chalcopyrite CdSnSb2 by r2SCAN → unit-cell edge length a 6.570 Å, unit-cell parameter c 12.97 Å, density 5.633 g/cm^3, average nearest-neighbor distance ⟨dNN⟩ 2.830 Å, separation of the closest pair of atoms 2.828 Å
V5BGe3 (P6_3/mcm, hexagonal), C_B center, 1/4 substitution by r2SCAN → unit-cell edge length a 7.292 Å, unit-cell parameter c 4.911 Å, average distance from the impurity site to the 6 nearest atoms 2.086 Å, relative change in mean atomic volume -0.145 %
ErMn2Si2 (I4/mmm, tetragonal), Hf_Er center, 1/5 substitution by PBEsol → unit-cell edge length a 3.801 Å, unit-cell parameter c 10.18 Å, average distance from the impurity site to the 16 nearest atoms 3.049 Å, relative change in mean atomic volume -1.866 %
Tl2PdFBr3 (Amm2, orthorhombic), I_Br center (site 1 of 2), 1/12 substitution by r2SCAN+rVV10 → unit-cell edge length a 4.052 Å, b-axis lattice constant 9.035 Å, unit-cell parameter c 10.93 Å, average nearest-neighbor distance at the doped site 2.530 Å, relative change in mean atomic volume 1.699 %
MgV2O4 (I4_1/amd, tetragonal) by r2SCAN → unit-cell edge length a 5.854 Å, unit-cell parameter c 8.577 Å
SrAg2S2 (P-3m1, trigonal), Na_Sr center, 1/9 substitution by r2SCAN → unit-cell edge length a 4.267 Å, unit-cell parameter c 7.019 Å, average distance from the impurity site to the 6 nearest atoms 2.990 Å, relative change in mean atomic volume -0.760 %
HfSnO4 (Pmn2_1, orthorhombic) by r2SCAN → unit-cell edge length a 3.204 Å, b-axis lattice constant 9.588 Å, unit-cell parameter c 4.798 Å
FeIr3Zn2 (Cmmm, orthorhombic) by r2SCAN → unit-cell edge length a 4.244 Å, b-axis lattice constant 12.73 Å, unit-cell parameter c 5.990 Å
YRh3P (I4mm, tetragonal), Co_Rh center (12-fold site), 1/15 substitution by r2SCAN → unit-cell edge length a 3.945 Å, unit-cell parameter c 10.38 Å, average distance from the impurity site to the 2 nearest atoms 2.200 Å, relative change in mean atomic volume -1.071 %
CaMgPd2Si2 (P-3m1) by r2SCAN → unit-cell edge length a 4.244 Å, unit-cell parameter c 6.987 Å
MgTl2SiSe4 (I-42m, tetragonal), P_Se center, 1/16 substitution by r2SCAN → unit-cell edge length a 8.063 Å, unit-cell parameter c 6.546 Å, average distance from the impurity site to the 2 nearest atoms 2.405 Å, relative change in mean atomic volume -1.522 %
Cd5ZnS6 (P31m, trigonal), N_S center (site 1 of 3), 1/18 substitution by r2SCAN → unit-cell edge length a 7.048 Å, unit-cell parameter c 6.645 Å, average distance from the impurity site to the 4 nearest atoms 2.183 Å, relative change in mean atomic volume -2.448 %
double perovskite Ba2FeWO6 (Fm-3m, cubic), Ni_Fe center, 1/4 substitution by r2SCAN → unit-cell edge length a 8.099 Å, average distance from the impurity site to the 6 nearest atoms 2.107 Å, relative change in mean atomic volume -0.062 %
B19 TiAu martensite, Hf_Ti center, 1/16 substitution by r2SCAN → unit-cell edge length a 4.614 Å, b-axis lattice constant 2.988 Å, unit-cell parameter c 4.937 Å, average distance from the impurity site to the 12 nearest atoms 2.925 Å, relative change in mean atomic volume 0.857 %
Cs2MoOF5, (100) film, about 10 Å thick ({110} on the underlying cubic axes) by PBEsol → unit-cell edge length a 6.440 Å, b-axis lattice constant 9.043 Å, average nearest-neighbor distance ⟨dNN⟩ 2.150 Å, thickness between the outermost atoms 9.021 Å
Ti5VN3 (Cmmm, orthorhombic), O_N center (site 4 of 4), 1/12 substitution by r2SCAN → unit-cell edge length a 6.976 Å, b-axis lattice constant 20.56 Å, unit-cell parameter c 2.999 Å, average distance from the impurity site to the 6 nearest atoms 2.084 Å, relative change in mean atomic volume -0.056 %